Simulation summary

crystal & space group & case & theory & remark & result \\
\hline
HfPtSi & F$\bar{4}$3m, cubic & neutral Pt vacancy, 24-site supercell, all Δμ = 0 relative to the elemental phases & r²SCAN+D3(BJ)-ATM & - & ΔE$_{f}$ 3.29 eV \\
GeSi2N4 & Pm & In substituting for Si (site 3 of 4), 1 in 8 & DFT-PBE & doubtful: the moment doesn't fit the electron count, so bands are partly filled on this k-mesh & computed largest energy gap near the Fermi level 2.744 eV; computed highest occupied to lowest unoccupied eigenvalue gap 0.000 eV \\
MgCdSSe (11$\bar{2}$0) & P3m1, trigonal & slab thickness = 12.5 Å & DFT-PBEsol & - & valence band maximum below the vacuum level 6.23 eV \\
B1 yttrium nitride (110) & - & slab thickness = 10.3 Å & DFT-PBEsol & - & valence band maximum below the vacuum level 2.88 eV \\
BaSrHfZrO$_{6}$ & I$\bar{4}$, tetragonal & - & DFT (LDA) & doubtful: it includes the strain energy of another functional's geometry & mixing energy relative to BaSrHf$_{2}$O$_{6}$ and BaSrZr$_{2}$O$_{6}$ in the I$\bar{4}$2m structure 0.011 meV per atom \\
Si6As5P & - & sheet & DFT-PBE & doubtful & valence band maximum below the vacuum level 5.44 eV \\
WSiC2 & P3m1 & (11-20) surface, 9.3 Å film & DFT-PBEsol & - & mean density of states in a window of roughly ±0.2 eV centred on E$_{F}$ 0.347 states/eV per atom \\
silver tin diselenide (11$\bar{2}$0) & R$\bar{3}$m, rhombohedral & slab thickness = 4.1 Å & PET-MAD-S 1.6 (machine-learned potential) & - & surface formation energy 0.33 J m-2 \\
B20 nickel monosilicide & - & Al-for-Ni substitution, Al doping level: 6.25% & DFT (r2SCAN) & - & mean density of states in a window of roughly ±0.4 eV centred on E$_{F}$ 0.387 states/eV per atom \\
In$_{4}$AlP$_{4}$Sb & I$\bar{4}$, tetragonal & - & DFT-PBEsol & - & elastic constant C$_{13}$ 51.06 GPa; elastic constant C$_{33}$ 93.76 GPa; elastic constant C$_{44}$ 42.06 GPa \\
Al$_{5}$N$_{3}$As$_{2}$ (100) & I$\bar{4}$m2, tetragonal & slab thickness = 3.5 Å & DFT-PBE & - & surface formation energy 0.62 J m-2 \\
ZnInAlO$_{4}$ (11$\bar{2}$0) & R3m, rhombohedral & slab thickness = 8.2 Å & DFT-PBEsol & - & computed electronic band gap 1.65 eV \\
Zintl phase sodium thallide (001) & - & slab thickness = 5.8 Å & DFT-PBEsol & - & computed electronic band gap 0.00 eV \\
B$_{2}$AsSb (11$\bar{2}$0) & P3m1, trigonal & slab thickness = 3.6 Å & PBEsol+D3(BJ) & doubtful: it includes the strain energy of another functional's geometry & surface formation energy 1.30 J m-2 \\
SnCN$_{2}$H$_{5}$I$_{3}$ & Amm2, orthorhombic & - & DFT (LDA) & - & computed electronic band gap 0.29 eV \\
Sn$_{3}$GeSi$_{8}$ & Cm, monoclinic & neutral Ge on the Sn site (site 2 of 3), 36-site supercell, all Δμ = 0 relative to the elemental phases & SCAN & doubtful: it includes the strain energy of another functional's geometry & ΔE$_{f}$ -0.47 eV \\